Computed values

With r²SCAN, we obtain for ZrPdPt2 in P4/mmm a zz component of the Pt electric-field-gradient tensor in its principal axis system of -12.6 ×10²¹ V/m² and an EFG asymmetry parameter η at the Pt site of 0.64. Calculations on Rb3IrF8 in P63mc with r²SCAN yield a zz component of the Ir electric-field-gradient tensor in its principal axis system of 43.1 ×10²¹ V/m² and an EFG asymmetry parameter η at the Ir site of 0.00. With r²SCAN, we obtain for Cu2AuSn4 in R-3m a zz component of the Au electric-field-gradient tensor in its principal axis system of -11.2 ×10²¹ V/m² and an EFG asymmetry parameter η at the Au site of 0.00. Calculations on Hf2IrZn in P4/mmm with r²SCAN yield a zz component of the Hf electric-field-gradient tensor in its principal axis system of -0.99 ×10²¹ V/m², a magnitude of CQ(Hf) of 81.1 MHz, a position of the highest-frequency peak in the hafnium NQR spectrum of 17.4 MHz, a zz component of the Ir electric-field-gradient tensor in its principal axis system of -16.3 ×10²¹ V/m² and an EFG asymmetry parameter η at the Ir site of 0.00. Calculations on LaNiIrO6 in P312 with r2SCAN+U yield a zz component of the Ir electric-field-gradient tensor in its principal axis system of -8.57 ×10²¹ V/m², an EFG asymmetry parameter η at the Ir site of 0.74, a magnitude of CQ(Ir) of 169 MHz and a position of the highest-frequency peak in the iridium NQR spectrum of 91.9 MHz. With r²SCAN, we obtain for ThIrBC in P4/nmm a zz component of the Ir electric-field-gradient tensor in its principal axis system of 48.0 ×10²¹ V/m² and an EFG asymmetry parameter η at the Ir site of 0.00. With r²SCAN, we obtain for Ti2AuSi2 in P4/mbm a zz component of the Au electric-field-gradient tensor in its principal axis system of -4.36 ×10²¹ V/m² and an EFG asymmetry parameter η at the Au site of 0.00. With r2SCAN+rVV10, we obtain for HgCl in I4/mmm a zz component of the Hg electric-field-gradient tensor in its principal axis system of -51.5 ×10²¹ V/m², an EFG asymmetry parameter η at the Hg site of 0.00, a magnitude of CQ(Hg) of 482 MHz and a position of the highest-frequency peak in the mercury NQR spectrum of 241 MHz. Calculations on ScAuGaAl in Pmmm with r²SCAN yield a zz component of the Au electric-field-gradient tensor in its principal axis system of -5.83 ×10²¹ V/m² and an EFG asymmetry parameter η at the Au site of 0.39. Calculations on Ca3Ir2Zn in R-3c with r²SCAN yield a zz component of the Ir electric-field-gradient tensor in its principal axis system of -20.0 ×10²¹ V/m² and an EFG asymmetry parameter η at the Ir site of 0.00. Calculations on Cu6AuZn5 in Immm with r²SCAN yield a zz component of the Au electric-field-gradient tensor in its principal axis system of 3.95 ×10²¹ V/m², an EFG asymmetry parameter η at the Au site of 0.51, a magnitude of CQ(Au) of 52.2 MHz and a position of the highest-frequency peak in the gold NQR spectrum of 27.2 MHz. With r²SCAN, we obtain for LaPd4Au2 in I4/mmm a zz component of the Au electric-field-gradient tensor in its principal axis system of -7.84 ×10²¹ V/m², an EFG asymmetry parameter η at the Au site of 0.00, a magnitude of CQ(Au) of 104 MHz and a position of the highest-frequency peak in the gold NQR spectrum of 51.8 MHz. With r2SCAN+rVV10, we obtain for Sr2HgBi2 in Cmc21 a zz component of the Hg electric-field-gradient tensor in its principal axis system of 7.48 ×10²¹ V/m², an EFG asymmetry parameter η at the Hg site of 0.61, a magnitude of CQ(Hg) of 70.0 MHz and a position of the highest-frequency peak in the mercury NQR spectrum of 37.1 MHz. With r²SCAN, we obtain for MnNi2AuN in P4/mmm a zz component of the Au electric-field-gradient tensor in its principal axis system of -4.62 ×10²¹ V/m², an EFG asymmetry parameter η at the Au site of 0.18, a magnitude of CQ(Au) of 61.1 MHz and a position of the highest-frequency peak in the gold NQR spectrum of 30.7 MHz. Calculations on Ca8Pt2Au3 in Cmmm with r²SCAN yield a zz component of the Pt electric-field-gradient tensor in its principal axis system of -4.73 ×10²¹ V/m² and an EFG asymmetry parameter η at the Pt site of 0.08. Calculations on Ag2Au2Ga3 in C2/m with r²SCAN yield a zz component of the Au electric-field-gradient tensor in its principal axis system of 6.66 ×10²¹ V/m², an EFG asymmetry parameter η at the Au site of 0.04, a magnitude of CQ(Au) of 88.0 MHz and a position of the highest-frequency peak in the gold NQR spectrum of 44.0 MHz. Calculations on Mg2Pt2Al in Immm with r²SCAN yield a zz component of the Pt electric-field-gradient tensor in its principal axis system of -35.8 ×10²¹ V/m² and an EFG asymmetry parameter η at the Pt site of 0.32. Calculations on Ag4AuGa4 in I4/mmm with r²SCAN yield a zz component of the Au electric-field-gradient tensor in its principal axis system of -6.07 ×10²¹ V/m², an EFG asymmetry parameter η at the Au site of 0.00, a magnitude of CQ(Au) of 80.2 MHz and a position of the highest-frequency peak in the gold NQR spectrum of 40.1 MHz. With r2SCAN+rVV10, we obtain for Li2MgHgI6 in R3 a zz component of the Hg electric-field-gradient tensor in its principal axis system of 48.1 ×10²¹ V/m² and an EFG asymmetry parameter η at the Hg site of 0.00. With r²SCAN, we obtain for ErPtGe in Pnma a zz component of the Pt electric-field-gradient tensor in its principal axis system of 15.1 ×10²¹ V/m² and an EFG asymmetry parameter η at the Pt site of 0.20. With r²SCAN, we obtain for NiPt in Pmmn a zz component of the Ni electric-field-gradient tensor in its principal axis system of 0.50 ×10²¹ V/m², an EFG asymmetry parameter η at the Ni site of 0.37, a magnitude of CQ(Ni) of 1.95 MHz, a position of the highest-frequency peak in the nickel NQR spectrum of 0.995 MHz, a zz component of the Pt electric-field-gradient tensor in its principal axis system of -4.38 ×10²¹ V/m² and an EFG asymmetry parameter η at the Pt site of 0.21. With r²SCAN, we obtain for Rh6IrZn in C2/m a zz component of the Ir electric-field-gradient tensor in its principal axis system of 4.00 ×10²¹ V/m², an EFG asymmetry parameter η at the Ir site of 0.63, a magnitude of CQ(Ir) of 78.8 MHz and a position of the highest-frequency peak in the iridium NQR spectrum of 42.0 MHz. Calculations on Sc6AuP2Se3 in C2/m with r²SCAN yield a zz component of the Au electric-field-gradient tensor in its principal axis system of 13.5 ×10²¹ V/m², an EFG asymmetry parameter η at the Au site of 0.84, a magnitude of CQ(Au) of 179 MHz and a position of the highest-frequency peak in the gold NQR spectrum of 99.5 MHz. Calculations on Mg2RuIrP2 in Ibam with r²SCAN yield a zz component of the Ir electric-field-gradient tensor in its principal axis system of 5.02 ×10²¹ V/m², an EFG asymmetry parameter η at the Ir site of 0.36, a magnitude of CQ(Ir) of 99.1 MHz and a position of the highest-frequency peak in the iridium NQR spectrum of 50.6 MHz. With r²SCAN, we obtain for Sr4Ti3IrO12 in P4/m a zz component of the Ir electric-field-gradient tensor in its principal axis system of -30.4 ×10²¹ V/m² and an EFG asymmetry parameter η at the Ir site of 0.00. Calculations on Y2IrGe in P21/m with r²SCAN yield a zz component of the Ir electric-field-gradient tensor in its principal axis system of 36.3 ×10²¹ V/m², an EFG asymmetry parameter η at the Ir site of 0.51, a magnitude of CQ(Ir) of 715 MHz, a position of the highest-frequency peak in the iridium NQR spectrum of 373 MHz and an EFG asymmetry parameter η at the Ge site of 0.36. Calculations on ZrPt2Ag in I4/mmm with r²SCAN yield a zz component of the Pt electric-field-gradient tensor in its principal axis system of 4.02 ×10²¹ V/m² and an EFG asymmetry parameter η at the Pt site of 0.00. Calculations on Sr2Pt2Zn in Immm with r²SCAN yield a zz component of the Pt electric-field-gradient tensor in its principal axis system of -33.2 ×10²¹ V/m² and an EFG asymmetry parameter η at the Pt site of 0.82. Calculations on Mg6IrPt5 in Cmmm with r²SCAN yield a zz component of the Ir electric-field-gradient tensor in its principal axis system of 16.9 ×10²¹ V/m², an EFG asymmetry parameter η at the Ir site of 0.14, a magnitude of CQ(Ir) of 334 MHz and a position of the highest-frequency peak in the iridium NQR spectrum of 168 MHz. Calculations on Sc2PtSi in Amm2 with r²SCAN yield a zz component of the Pt electric-field-gradient tensor in its principal axis system of 32.8 ×10²¹ V/m² and an EFG asymmetry parameter η at the Pt site of 0.02. Calculations on IrPdPt in C2/m with r²SCAN yield a zz component of the Ir electric-field-gradient tensor in its principal axis system of -2.29 ×10²¹ V/m², an EFG asymmetry parameter η at the Ir site of 0.55, a magnitude of CQ(Ir) of 45.1 MHz and a position of the highest-frequency peak in the iridium NQR spectrum of 23.7 MHz. With r²SCAN, we obtain for IrZnBi in I4/mmm a zz component of the Ir electric-field-gradient tensor in its principal axis system of -15.9 ×10²¹ V/m², an EFG asymmetry parameter η at the Ir site of 0.00, a magnitude of CQ(Ir) of 314 MHz and a position of the highest-frequency peak in the iridium NQR spectrum of 157 MHz.